We ran r2SCAN+rVV10 on a neutral native platinum interstitial in PtTiS<sub>4</sub> in P-3m1 (periodic cell with 24 atoms) and found that its density of states within about 0.4 eV of the Fermi level is 0.324 states/eV per atom.
We ran PBEsol on a tantalum-for-zirconium substitution (site 1 of 2) in ordered Hf<sub>0.6</sub>Zr<sub>0.4</sub>Se<sub>1.2</sub>Te<sub>0.8</sub> in P3m1 (1 out of 6) and found that its density of states within about 0.4 eV of the Fermi level is 0.274 states/eV per atom.
We ran SCAN on a neutral vacant barium site (site 1 of 2) in HfSc<sub>2</sub>Ba<sub>3</sub>O<sub>9</sub> in P-3m1 (periodic cell with 30 atoms) and found that its density of states within about 0.4 eV of the Fermi level is 0.942 states/eV per atom.
When In substituting for Ga (next to 1 N) in Ga3N2P in P3m1 (1 in 12) is calculated with BEEF-vdW, the density of states within about 0.4 eV of the Fermi level is 0.079 states/eV per atom.
When a boron-for-carbon substitution (site 7 of 7) in NbTa<sub>4</sub>Hf<sub>2</sub>C<sub>7</sub> in I4mm (with 14.3% boron) is calculated with PBEsol, the density of states within about 0.4 eV of the Fermi level is 0.298 states/eV per atom.
When a neutral S vacancy (site 2 of 3) in Ba2VS4 in P21/m (28-atom cell) is calculated with r2SCAN+D3(BJ)-ATM, the density of states within about 0.4 eV of the Fermi level is 0.290 states/eV per atom, the spin polarisation near the Fermi level is 99.59 %, the net spin moment of the cell is 6 μB and the largest spin moment on one atom is 1.583 μB.
We ran PBEsol on a neutral vacant aluminum site (site 2 of 2) in Al<sub>6</sub>Ag<sub>6</sub>Ca in C2/m (periodic cell with 26 atoms) and found that its density of states within about 0.4 eV of the Fermi level is 0.319 states/eV per atom.
We ran HSE06 on a germanium-for-carbon substitution in Ti<sub>3</sub>CN<sub>2</sub> in P2<sub>1</sub>/m (1 out of 4) and found that its density of states within about 0.4 eV of the Fermi level is 0.298 states/eV per atom.
We ran r2SCAN+D3(BJ)-ATM on Ti6CN2O3 in C2/m and found that its density of states within about 0.4 eV of the Fermi level is 0.399 states/eV per atom.
When a cadmium-for-palladium substitution in Pd<sub>2</sub>USi<sub>2</sub> in Fmmm (1 out of 12) is calculated with BEEF-vdW, the density of states within about 0.4 eV of the Fermi level is 1.265 states/eV per atom, the net spin moment of the cell is 0.000 μB and the largest spin moment on one atom is 2.220 μB.
We ran MS0 on a chlorine-for-tellurium substitution in kotulskite (palladium monotelluride) (1 out of 24) (remark: doubtful) and found that its density of states within about 0.4 eV of the Fermi level is 0.429 states/eV per atom.
When a neutral vacant titanium site in TiSc<sub>3</sub>N<sub>4</sub> in Cmmm (periodic cell with 32 atoms) is calculated with HSE06, the density of states within about 0.4 eV of the Fermi level is 0.001 states/eV per atom.